Computed values

DFT (PBEsol) gives SnGeSe4 (P21/c) a min. Ge–1NN distance of 2.766 Å and a longest Ge–neighbour distance in the first coordination sphere of 2.795 Å. DFT (PBE) predicts that Pt7NiGe4Si4 (Pm) has a min. Ge–1NN distance of 2.492 Å and a longest Ge–neighbour distance in the first coordination sphere of 2.979 Å. DFT (PBE) gives Ge3Si13 (Pm) a min. Ge–1NN distance of 2.404 Å and a longest Ge–neighbour distance in the first coordination sphere of 2.433 Å. DFT (PBEsol) gives MgGeN2 (R3m) (under 5 GPa) (remark: doubtful) a min. Ge–1NN distance of 1.765 Å and a longest Ge–neighbour distance in the first coordination sphere of 1.765 Å.